According to ωB97M-V/C-PCM//B3LYP-D4, the aqueous oxidation of the Si-Sb bond of SiH2(OH)-SbH2 (a cluster model of antimony-doped silicon) by H2O2 with NH3 (nonconcerted oxidation, 3 additional explicit H₂O, 1 M preformed etchant complex) (remark: this method missed its lab check) has a reactant-complex free energy at 25 °C, referenced to the free reactants of 29.4 kJ mol⁻¹, a G(TS1) − G(separated reactants) for Si–O formation at 25 °C of 58.6 kJ mol⁻¹, a ΔG of the first intermediate (adduct) vs. separated reactants at 25 °C of 25.4 kJ mol⁻¹, a G_rel of intermediate 2 after bond scission and attachment of a new group to the center (25 °C, reference: separated reactants) of 3.8 kJ mol⁻¹, a Gibbs energy of the third transition state relative to the separated reactants (Sb-O forms, O-O breaks and H transfer, 25 °C) of 26.9 kJ/mol and a Gibbs free energy change from the separated reactants to the product complex at 25 °C of -407.5 kJ mol⁻¹.
At the ωB97M-V/C-PCM//B3LYP-D4 level, aqueous acid attack by H3O⁺ on cluster-modeled low-k organosilicate (Si(OH)3-CH3) with hydrolytic Si-C bond rupture (1 M etchant, no further explicit water, direct path not via an adduct) (remark: this method missed its lab check; a structure keeps a stray imaginary mode; with so few waters the separated reactants lie too high, so the etchant seems too reactive) shows a reactant-complex free energy at 25 °C, referenced to the free reactants of -18.9 kJ mol⁻¹.